{"compound": "Ti substituting for one Si atom in the outermost atomic layer of Si-terminated IrSi(011)", "system": "lattice parameters b < a < c", "method": "rev-vdW-DF2", "remark": "this method missed its lab check on pure metals", "substitutional energy of Ti at the Si site (μ_Ti and μ_Si from the pure solids) [eV]": 0.23}
{"compound": "gas-phase dissociation SiMe3(CH2Ph)⁺ → SiMe3⁺ + CH2Ph", "method": "ωB97M-V//ωB97X-D3(BJ)", "remark": "not checked against measurements", "D(0 K) [eV]": 1.67}
{"compound": "amorphous HfO2 with 6.7 OH/nm²", "system": "reaction OH* + MeSH → SMe* + H2O (MeSH = methanethiol), 1.19 nm² slab cell, gas phase at 10 Pa", "method": "transition-state theory on ωB97M-V//r2SCAN+rVV10", "remark": "r2SCAN+rVV10 missed its lab check on sticking probabilities; an unconfirmed saddle; one patch of a glass that a learned potential made; the saddle may be that of another motion; with estimated vibrations", "Arrhenius activation energy of the reaction from the adsorbed state at 250 °C [eV]": 0.56, "log10 of the first-order rate constant for reaction of the adsorbed species, in s⁻¹, at 250 °C": 8.1, "log10 of the reaction probability at 250 °C": -2.5}
{"compound": "In2O3 in the amorphous state", "system": "O atom (bonded to 3 In; 3.51 Å from the defect) at interstitial H (charge -1; as H on metal; nearest metals In at 1.8 Å, In at 2.2 Å, In at 2.8 Å, In at 3.4 Å and In at 3.5 Å)", "method": "HSE06 on r2SCAN geometries", "remark": "such values missed their lab check; a learned potential made the glass; usually not the lowest form at this charge", "¹⁷O NMR quadrupolar coupling parameter C_Q [MHz]": 5.53}